Computed values

amorphous HfO2 with 6.7 OH per nm², reaction [C5H7O2]* + Hf(NEtMe)4 → NEtMe* + [C5H7O2]Hf(NEtMe)3* (Hf(NEtMe)4 = tetrakis(ethylmethylamido)hafnium) at a full inhibitor layer of acetylacetone (enol) (bound by Hacac + OH* → C5H7O2* + H2O; 3.3 per nm²), less one molecule per cell,, 1.19 nm² cell by ωB97M-V//r²SCAN+rVV10 (remark: not checked against measurements; from a constrained structure, not a true saddle; one patch of a glass that a learned potential made) => transition-state energy (relative to the separated reactants) 1.15 eV
clean (110) facet of W, reaction MoO2(acac)2 → C10H13MoO6* + H* (by C-H scission; MoO2(acac)2 = bis(acetylacetonato)dioxomolybdenum), slab cell with a surface area of 1.48 nm² by RPBE//r²SCAN+rVV10 (remark: r2SCAN+rVV10 missed its lab check on barriers; other bonds change too) => transition-state energy (relative to the separated reactants) -2.04 eV, largest barrier from a minimum on the path itself 0.31 eV
amorphous SiO2 with 4.1 OH/nm², reaction [C4H10O2Si]H* + MoCl5 → [C4H10O2Si]MoCl4* + HCl at a full inhibitor layer of butyltrihydroxysilane (bound by Si(nBu)(OH)3 + H* → SiC4H11O2* + H2O; 2.8 per nm²), less one molecule per cell,, slab cell with a surface area of 1.45 nm² by r²SCAN+rVV10 (remark: not checked against measurements; an unconfirmed saddle; one patch of a glass that a learned potential made; the slab has a lower form) => transition-state energy (relative to the separated reactants) -0.24 eV, activation barrier (from the adsorbed state) 1.16 eV
clean (100) surface of TiN, reaction [C2H6N]* + Ru(C6H6)(chd) → [C2H6N]Ru(C6H6)* + chd (Ru(C6H6)(chd) = (benzene)(1,3-cyclohexadiene)ruthenium) at a full inhibitor layer of bis(dimethylamino)dimethylsilane (bound by SiMe2(NMe2)2 → SiC4H12N* + C2H6N*; 1.1 per nm²), slab cell with a surface area of 1.78 nm² by rev-vdW-DF2//r²SCAN+rVV10 (remark: not checked against measurements; from a constrained structure, not a true saddle; the true top may be higher) => transition-state energy (relative to the separated reactants) 2.08 eV